{"compound": "tetragonal AlCu₂Ti₃", "space_group": "P4/mmm, no. 123", "method": "r2SCAN", "lattice constant a [Å]": 2.797, "lattice constant c [Å]": 11.27}
{"compound": "trigonal Pd₃PtTe₈", "space_group": "P3̄m1, no. 164", "method": "r2SCAN", "lattice constant a [Å]": 4.068, "lattice constant c [Å]": 21.07, "density [g/cm³]": 8.445, "mean distance to the nearest neighbour [Å]": 2.716, "shortest distance between two atoms [Å]": 2.709}
{"compound": "hexagonal AlPtHf", "space_group": "P6̄2c, no. 190", "system": "substitutional gold impurity at the platinum site (9-fold site), site fraction 1/12", "method": "r2SCAN", "lattice constant a [Å]": 7.105, "lattice constant c [Å]": 7.175, "mean distance from the doped site to its 9 nearest neighbours [Å]": 2.710, "change in volume per atom [%]": 0.313}
{"compound": "hexagonal ZnCu₆Pd", "space_group": "P6̄m2, no. 187", "system": "substitutional cadmium impurity at the palladium site, site fraction 1/6", "method": "r2SCAN", "lattice constant a [Å]": 5.177, "lattice constant c [Å]": 4.229, "mean distance from the doped site to its 12 nearest neighbours [Å]": 2.633, "change in volume per atom [%]": 0.758}
{"compound": "KTaO3", "space_group": "Pm-3m", "system": "Zn substituting for Ta, 1 in 8", "method": "r2SCAN", "lattice constant a [Å]": 3.999, "mean distance from the doped site to its 6 nearest neighbours [Å]": 2.064, "change in volume per atom [%]": 0.671}
{"compound": "Ba2HfSe4", "space_group": "I4/mmm", "method": "HSE06", "lattice constant a [Å]": 5.166, "lattice constant c [Å]": 16.36, "density [g/cm³]": 5.847, "mean distance to the nearest neighbour [Å]": 2.784, "shortest distance between two atoms [Å]": 2.583}
{"compound": "tetragonal NiRu₂B₂", "space_group": "P4/mbm, no. 127", "system": "substitutional cobalt impurity at the ruthenium site, site fraction 1/16", "method": "r2SCAN", "lattice constant a [Å]": 5.354, "lattice constant c [Å]": 3.333, "mean distance from the doped site to its 15 nearest neighbours [Å]": 2.503, "change in volume per atom [%]": -0.782}
{"compound": "MgTi2Ir2Co2Al", "space_group": "P-4m2", "method": "r2SCAN", "lattice constant a [Å]": 4.262, "lattice constant c [Å]": 6.032}